Calculated properties

A Si atom (in ClH2Si; bonded to 2 H and Cl, and to Ge of the surface) of reacted SiH2Cl2 (split into ClH2Si (on Ge) and Cl (on Si)) on p(2×2) asymmetric-dimer phase of clean Si0.5Ge0.5(100) (θ = 0.82 nm⁻²) was studied in PBEsol ΔSCF on r2SCAN+rVV10 geometries (remark: its lab check passed, but had no case like this; one random arrangement of the alloy; other products may be lower), where its binding energy Eb of the silicon 2p3/2 level with respect to the vacuum level of the surface without adsorbates (calibrated to one measured line) equals 105.83 eV and its binding energy offset of the silicon 2p3/2 photoemission peak from the substrate's own peak equals 1.54 eV.
Within HSE06 on r2SCAN geometries, a Zn atom (bonded to 3 O at 1.83 to 2.10 Å) in amorphous multicomponent oxide with In, Ga and Zn cations in a mole ratio of 1:3:6 (pristine, quenched model 8) (remark: such values missed their lab check; a learned potential made the glass; the sign means little, as η is near 1) is found to have a ⁶⁷Zn quadrupolar coupling constant C_Q of -51.2 MHz.
Within LAK on r2SCAN geometries, an O vacancy with one H 2.2 Å away (charge 0; as H on metal; the missing O was bonded to 4 Zn; the metals nearest to the vacant site are Zn at 1.5 Å, Zn at 2.3 Å, Zn at 2.9 Å, Zn at 3.1 Å and Zn at 3.2 Å) in amorphous multicomponent oxide with In, Ga and Zn cations in a mole ratio of 1:1:4 (remark: not checked against measurements; a learned potential made the glass; it may ionize in a larger cell; this form is never the stable one in HSE06) is found to have a square root of the second central moment of the full EPR spectrum due to In, Ga and H hyperfine interactions of 5.4 mT, an rms EPR linewidth ΔB_rms (whole pattern, In, Ga and H hyperfine structure, top-contributing nucleus left out) of 4.6 mT and a spin participation number divided by the number of atoms in the cell (N ≈ 160) of 0.048.
one excess Ag atom in organosilicate low-k dielectric (SiCOH) with 1/4 of bridges as CH2 (q = -1, EF = Eg/2 above the VBM, average of the lowest-energy sites of all cells) was studied in PBEsol on r2SCAN geometries (remark: not checked against measurements; the glass is a bond-switching model), where its E_sol (ref. bulk Ag) equals 3.22 eV and its solution energy relative to a free silver atom equals 0.13 eV.
Within r²SCAN, an O atom (bonded to 3 Ga; 2.80 Å from the defect) at an O vacancy with two H 4.2 and 7.2 Å away (charge +2; as one H on metal and a hydroxyl; the missing O was bonded to 3 Ga; the metals nearest to the vacant site are Ga at 1.9 Å, Ga at 2.2 Å, Ga at 2.3 Å, Ga at 3.0 Å and Ga at 3.0 Å) in amorphous indium gallium oxide with an atomic In:Ga ratio of 1:5 (remark: not checked against measurements; a learned potential made the glass; without the cell's charged background, about 0.2 eV higher per unit of positive charge; with the core hole its sign may differ) is found to have an initial-state chemical shift of the O 1s binding energy from its mean in the defect-free film of -0.17 eV and a defect-induced initial-state shift in the O 1s binding energy of the same atom of 0.33 eV.
Within binary-encounter-Bethe (BEB) theory on G0W0 levels//ωB97X-D3(BJ), gaseous SnCl3(acac) (name: (acetylacetonato)trichlorotin) (remark: not checked against measurements) is found to have a kiz (Maxwellian, Te = 2 eV) of 5.3e-16 m³/s, a kiz (Maxwellian, Te = 3 eV) of 5e-15 m³/s, a kiz (Maxwellian, Te = 5 eV) of 3.5e-14 m³/s and a kiz (Maxwellian, Te = 10 eV) of 1.9e-13 m³/s.
Within ωB97X-D3(BJ), the homogeneous gas-phase protolytic reaction between WF6 and CH3CH2OH producing W(CH3CH2O)F5 and HF is found to have a distance between the newly bonded W and O atoms in the first product of 1.81 Å, a Mayer bond order (MBO) of the newly formed W–O bond in the first product of 1.32, a Hirshfeld partial charge on the W atom of the first product of 0.93 e, a length of the new hydrogen–fluorine bond in the second reaction product of 0.93 Å and a MBO(H–F) for the new bond in the second product of 0.97.
Within DD-PBE0 on HSE06 geometries, Zr on Hf's site next to Zr on Hf's site in HfO2 [Pca21] (charge -1, spin 1/2, about C1 symmetry, nucleus: Zr with 7 O at 2.08 to 2.27 Å, part of the defect and with the most spin) (remark: the electron may be partly the host's own) is found to have an atomic spin population (Voronoi partitioning) of 0.305 electrons.
a single W adatom on the Cu(111) surface whose outermost layer is one-quarter Mg was studied in r2SCAN+rVV10 (remark: functionals disagree on its spin; the added element's arrangement is assumed), where its adatom–Cu bond length (shortest) at the most stable site equals 2.50 Å, its adatom z coordinate at its ground-state site, with the clean surface's topmost atom at z = 0 equals 1.29 Å, its Bader charge at the lowest-energy site equals -0.34 e and its abs(ms) of the adatom from Hirshfeld partitioning, lowest-energy adsorption site equals 3.38 Bohr magnetons.
Within HSE06 ΔSCF on r2SCAN+rVV10 geometries, a C atom (bonded to 3 H and C; one of 4 alike) of intact adsorbed Zr(NEtMe)4 on OH-terminated m-ZrO2(-111) (4.5 bridging OH nm⁻²) (θ = 0.75 nm⁻²) (remark: not checked against measurements; a bond of the surface opens) is found to have a C 1s XPS binding-energy shift relative to C bonded to 3 H and C in gaseous tetrakis(ethylmethylamido)zirconium (TEMAZ) of -0.72 eV.
Within RPBE//rev-vdW-DF2, Si2H6* + Br* → SiH3SiH2* + HBr* on Si-terminated tetragonal WSi2(112) at a precoverage of 6.4 Br/nm² (simulation cell of 1.24 nm² in the surface plane) (remark: the surface itself rearranges; the layer rearranges into a higher form than its reference, and a lower one may exist; the layer has a lower arrangement that the search missed) is found to have an activation energy relative to the separately adsorbed reactants of 2.57 eV.
Within DD-r2SCAN, the Ag_Ga defect in CuAu-I ordered In0.5Ga0.5As (spin magnetic moments of 1 and 0 μB in charge states -1 and -2, respectively) is found to have a ΔQ (-1/-2) of 2.17 amu^½ Å and a largest single-atom relaxation between charge states -1 and -2 of 0.07 Å.
Within DD-PBE0 on HSE06 geometries, the P_Si–Mg_Si pair in beta-Si3N4 (charge +1, spin 1, about C1 symmetry, nucleus: P with 4 N at 1.57 to 1.69 Å, part of the defect, 3.58 Å from the atom with the most spin) (remark: the isotropic part lacks core polarization) is found to have an A_iso(³¹P) of -2.67 MHz and an anisotropic part of the ³¹P hyperfine tensor, (A∥ − a_iso)/2 of 0.47 MHz.
Within r²SCAN, Nb [Im-3m] (in shear on (110) along [1-10], other stresses relaxed) (remark: past the first instability in r2SCAN) is found to have a stored elastic energy under 7% shear deformation of 14.2 meV atom⁻¹, a stored elastic energy under 10.5% shear deformation of 30.6 meV atom⁻¹, a stored elastic energy under 14% shear deformation of 54.8 meV atom⁻¹, a stored elastic energy under 17.5% shear deformation of 86.6 meV atom⁻¹, a stored elastic energy under 19.2% shear deformation of 104.2 meV atom⁻¹ and a stored elastic energy under 21% shear deformation of 122.7 meV atom⁻¹.
the intermediate in the aqueous cleavage of the Si-O bond of Si(OH)2-O in the ring Si(OH)2O(SiH2O)3 (a cluster model of SiO2) by HF with H3PO4 (3 further explicit waters, etchant at 1 mol/L, its parts already together, associative path; at this point: adduct) was studied in B3LYP-D4/C-PCM, where its Si–O distance to the leaving group equals 1.780 Å, its d(Si–F) of the new bond equals 1.746 Å and its ∠(new bond, bond to LG) equals 176 °.
The reaction Ge-Se + H2 → Ge-H + H-Se of one molecule with one Ge-Se bond in a-GeSe (Ge–Se site (2.4 Å, chosen for a low product energy), molecule absent: attacked Ge bonded to 4 Se, leaving Se to 2 Ge, angle 94° relative to the bond) was studied in r2SCAN+rVV10 (remark: a learned potential made the glass), where its partial charge of the attacked germanium from Bader analysis equals 0.96 e and its Bader charge of the leaving selenium equals -0.45 e.
Within optB88-vdW//rev-vdW-DF2, SiI3N(CH3)2 adsorbed on Si/Ti-terminated Ti5Si3(0001) (remark: the same calculation in rev-vdW-DF2 missed its lab check; the program warned about an electronic state) is found to have an adsorption energy E_ads (negative = bound) of -2.04 eV and a formation energy with gas-phase CH4, NH3, SiH4, HI and H2 molecules as reference of -2.80 eV.
An O atom (neighbours Ga at 1.81 Å (which has 4 O), In at 2.09 Å (6 O), In at 2.13 Å (5 O)) in amorphous indium gallium oxide with an atomic In:Ga ratio of 3:1 (defect-free, melt-quenched sample 6, broadened by 1 eV, energy scale aligned to the experimental peak of ZnO) was studied in r2SCAN with a full core hole (remark: such values missed their lab check; a learned potential made the glass), where its oxygen K-edge XAS onset (0.25 Mb cross-section threshold) equals 532.24 eV, its O K-edge absorption centroid position in the 528–548 eV window equals 538.82 eV, its 1st peak energy in O K-XANES (of 5 peaks) equals 533.9 eV, its O K-edge absorption peak energy (2nd of 5 peaks) equals 536.1 eV, its O K-edge photoabsorption peak location (no. 3 of 5) equals 539.4 eV and its oxygen K-edge absorption peak energy (4th of 5 peaks) equals 542.0 eV.
Zr on Si's site next to Zr on Si's site in α-quartz SiO2 [P3221] (in its lowest form at each charge) was studied in r²SCAN (remark: depends on the cell's size; not checked against measurements), where its defect relaxation volume in charge state +1 at EF = E_VBM equals 19.2 Å3 and its relaxation volume in charge state +1 with the Fermi level at the conduction band minimum equals 34.1 Å3.
an H interstitial near the interface of pseudomorphic In0.5Ga0.5P with GaAs(001) (distance 5.3 Å into In0.5Ga0.5P from interface 1, bonding: 1 P at q = +1, 1 Ga at q = -1) was studied in r²SCAN (remark: one site in one model; a metastable level in HSE06; its depth differs with its charge; the same calculation in HSE06 missed its lab check), where its (0/-1) charge transition level above the VBM of GaAs equals 0.34 eV.
the gas-phase protolysis PtH(CH3)(cod) + H2 → PtH2(cod) + CH4 (cod: 1,5-cyclooctadiene) was studied in PBE0-D3(BJ)//ωB97X-D3(BJ) (remark: the same calculation in ωB97M-V missed its lab check on activation energies), where its 298 K enthalpy of the transition structure for elementary step 1 of 2 on the singlet PES relative to infinitely separated reactants equals 72.7 kJ mol⁻¹.
Within r2SCAN ΔSCF on r2SCAN+rVV10 geometries, a Cl atom (in Cl3Ti; bonded to Ti) of the adsorbed product of the step O-H* + TiCl4 → O-TiCl3* + HCl on (0001) face of hexagonal-phase La2O3 after hydroxylation, with OH at an areal density of 10.0 nm⁻² (θ = 0.83 nm⁻²) (remark: not checked against measurements; one of several forms of this termination; the surface is metastable, as it has a lower form; the product may have lower forms; a little less sure, as it converged slowly) is found to have a Cl 2p3/2 XPS chemical shift referenced to the Cl atom bonded to Ti in the free TiCl4 molecule of -4.41 eV and a final-state term of ΔBE(Cl 2p3/2) vs. gas-phase TiCl4 (reference Cl bonded to Ti) of -0.94 eV.
Within PBE0-D3(BJ) on r2SCAN+rVV10 geometries, the reaction La-O + CH3OH → La-OCH3 + H-O of one molecule with one La-O bond in amorphous La2Si2O7 (at one 2.64 Å bond picked as typical, with the attacked La bonded to 8 O, and the leaving O to 1 Si and 3 La at angles of 94°, 98° and 113° to the bond) (remark: barely checked against measurements; a learned potential made the glass; other bonds change too; probably about 0.2 eV too low, to judge by coupled cluster on molecules; the search is unsure in glasses with a metal) is found to have a relative TS energy ΔETS (w.r.t. the gas-phase reactant and guest-free glass) of 1.89 eV and a ΔE‡ relative to the molecule's lowest minimum beside the bond of 1.21 eV.
Within r2SCAN+rVV10, aniline adsorbed on bare amorphous Al2O3 (molecular adsorption, coverage 0.90 nm⁻²) (remark: one small patch, and a learned potential made the glass) is found to have a min. d(N–Al), adsorbate N to surface Al of 2.03 Å, a largest change in d(C–N) from the free to the adsorbed molecule of 0.056 Å, a largest change in C-C bond length on adsorption of -0.013 Å and a largest change in d(N–H) from the free to the adsorbed molecule of 0.010 Å.